Calculated properties

[WC] K₂NaCrH₆ (potassium sodium chromium hydride) [Fm3̄m, No. 225], neutral Cr self-interstitial, 30-atom cell (remark: doubtful: the moment doesn't fit the electron count, so bands are partly filled on this k-mesh): M_tot per cell = 13.52 μB, largest on-site spin moment = 3.809 μB
[DFT-HSE06] Ir₂LaGeP [P4/nmm, No. 129], neutral vacancy on the P sublattice, 30-atom cell, from the pure elements (remark: doubtful: it includes the strain energy of another functional's geometry): formation energy = 3.36 eV
[DFT-r2SCAN] ordered Zn₀.₅Cd₂.₅BPO₇ [P1, No. 1]: cell volume per atom = 12.9 Å^3/atom
[DFT-r2SCAN] La-Rh-Au-Zn compound La₂RhAu₃Zn₄ [P4̄m2, No. 115], neutral Zn-on-Au antisite (4-fold site), 30-atom cell, from the pure elements: formation energy = 0.51 eV
[DFT-r2SCAN] TlInBr₃ (thallium indium bromide) [R3, No. 146], substitutional Hg impurity at the In site (site 2 of 2), 1 in 6 (remark: doubtful: the moment doesn't fit the electron count, so bands are partly filled on this k-mesh): M_tot per cell = 0.556 μB, largest on-site spin moment = 0.126 μB
[r2SCAN+rVV10] BeCd₃S₄ (beryllium cadmium sulfide) [I4̄2m, No. 121]: theoretical max. energy gap near E_F = 2.133 eV, theoretical energy gap between occupied and unoccupied states = 2.133 eV
[DFT-PBEsol] HfZr₆N₇ (hafnium zirconium nitride) [I4/mmm, No. 139]: elastic stiffness constant C33 = 607.9 GPa, elastic stiffness constant C44 = 129.5 GPa, ν_H = 0.242
[DFT-PBEsol] ordered Sn₀.₅Ge₂Si₀.₅N₄ [I4̄, No. 82], neutral vacancy on the Ge sublattice, 28-atom cell: M_tot per cell = 4 μB, largest on-site spin moment = 0.568 μB